Simulation summary

Within r2SCAN+rVV10 shifted to the HSE06 gap, Na2CaZn2Se4 (space group C2/m) is found to have a n(589 nm) nearly ⊥ ab of 2.35, a refractive index along the b axis at 589 nm of 2.40 and a refractive index at 589 nm in a direction 9° from the a axis of 2.41. CuGa5S8 (space group P-42m) was studied in r2SCAN shifted to the HSE06 gap, where its n_⊥c (λ = 589 nm) equals 2.53 and its index of refraction along c at a wavelength of 589 nm equals 2.63. Within r2SCAN+U shifted to the HSE06 gap, 6H-Ba₃NiRu₂O₉ is found to have a n_⊥c (λ = 589 nm) of 2.48 and an index of refraction along c at a wavelength of 589 nm of 2.70. Within r2SCAN+rVV10 shifted to the HSE06 gap, RbCu2TaTe4 (space group Ama2) is found to have a n_a(589 nm) of 3.45, a refractive index along the b axis at 589 nm of 3.34 and an index of refraction along c at a wavelength of 589 nm of 3.43. Within r2SCAN+U+rVV10 shifted to the HSE06 gap, rhombohedral Li₂WBr₆ (space group R3̄) is found to have a n_⊥c (λ = 589 nm) of 2.32 and an index of refraction along c at a wavelength of 589 nm of 2.19. Within r2SCAN+U shifted to the HSE06 gap, trigonal TlMgUCl₆ (space group P3̄1c) is found to have a n_⊥c (λ = 589 nm) of 1.82 and an index of refraction along c at a wavelength of 589 nm of 1.80. Within r2SCAN shifted to the HSE06 gap, rhombohedral NaCeS₂ (space group R3̄m) is found to have a n_⊥c (λ = 589 nm) of 2.19 and an index of refraction along c at a wavelength of 589 nm of 2.05. orthorhombic BaPb₂Te₃ (space group Immm) was studied in r2SCAN shifted to the HSE06 gap + spin-orbit coupling, where its n_a(589 nm) equals 4.64, its refractive index along the b axis at 589 nm equals 4.81 and its index of refraction along c at a wavelength of 589 nm equals 4.97. orthorhombic Y₂(CN₂)NBr (space group Cmmm) was studied in r2SCAN shifted to the HSE06 gap, where its n_a(589 nm) equals 2.23, its refractive index along the b axis at 589 nm equals 2.34 and its index of refraction along c at a wavelength of 589 nm equals 2.19. MoO2Br2 (space group Pmm2) was studied in r2SCAN+rVV10 shifted to the HSE06 gap, where its n_a(589 nm) equals 6.40, its refractive index along the b axis at 589 nm equals 1.92 and its index of refraction along c at a wavelength of 589 nm equals 2.30. Within r2SCAN+U shifted to the HSE06 gap, Bi2CoTiO6 (space group R3) is found to have a n_⊥c (λ = 589 nm) of 2.60 and an index of refraction along c at a wavelength of 589 nm of 2.47. monoclinic Ba₃CrSn₂O₉ (space group C2/m) was studied in r2SCAN+U shifted to the HSE06 gap, where its refractive index at 589 nm in a direction 34° from the a axis equals 2.10, its 589 nm refractive index for polarization 34° off the c-axis equals 2.25 and its refractive index along the b axis at 589 nm equals 2.28.